Computed values

With transition-state theory on rev-vdW-DF2//r2SCAN+rVV10, we obtain for the reaction Mo(NtBu)2(NMe2)2 → Mo(NtBu)2(NMe2)* + NMe2* (Mo(NtBu)2(NMe2)2 = bis(tert-butylimido)bis(dimethylamido)molybdenum) at a full inhibitor layer of acetylacetone (enol) (bound by Hacac → C5H7O2* + ½ H2; 3.3 per nm²), less one molecule per cell, on pristine Mo(110) (1.54 nm² cell, gas at 10 Pa) (remark: not checked against measurements; a product has no bond to the surface, and might desorb; with estimated vibrations) a log10 of the reverse rate constant in s⁻¹ at 250 °C of -0.1.
With HSEsol, we obtain for Ga on the Si site (Ga_Si) in α-quartz O2Si (in its lowest form at each charge) (remark: not checked against measurements) a V_rel (q = -1, EF = VBM) of 9.9 Å3, a relaxation volume of the defect with charge -1, electron chemical potential at the CBM of -6.8 Å3, a gradient of formation energy against tensile biaxial strain, (001) plane, charge -1, p-type limit (EF at VBM) of -42 meV/%, a lowest slope of formation energy vs. tensile strain among defect orientations, uniaxial stress along [100], charge -1, Fermi level at the valence band maximum of -27 meV/% and a max ∂E_form/∂ε for [100] uniaxial stress, tension positive, maximum taken over orientations, charge state q = -1, εF = VBM of -3 meV/%.
With r2SCAN with HSE06 band edges, we obtain for the Mo interstitial (Mo_i) in rutile O2Ti (in the growth that favours it most, with chemical potentials relative to the elements of 0 eV for Mo) (remark: a lower state may be missing; an unsure finite-size correction; not checked against measurements) a defect formation energy at the valence band maximum (q = +6) of -13.61 eV and a formation energy ΔEf with the Fermi level at the center of the bandgap of -3.48 eV.
Calculations on the C-Ti pair (C_O–Ti_Hf) in HfO2 [Pca21] (in its lowest form at each charge) with HSE06 (remark: the pair may not be bound; the supercell may bias an open shell's anisotropy; its two charges lie on unlike sites or axes; not checked against measurements) yield a (-2/-3) charge transition level above the VBM at -1.5% hydrostatic volume change of 5.099 eV, a (-2/-3) charge transition level above the VBM at +1.5% hydrostatic volume change of 4.831 eV, a defect level E(-2/-3) − Ev, (001) biaxial strain of -2% of 5.206 eV, a defect level E(-2/-3) − Ev, (001) biaxial strain of +2% of 4.761 eV, a defect level E(-2/-3) − Ev, uniaxially stressed along [100] to -1% strain of 4.974 eV and a defect level E(-2/-3) − Ev, uniaxially stressed along [100] to +1% strain of 4.945 eV.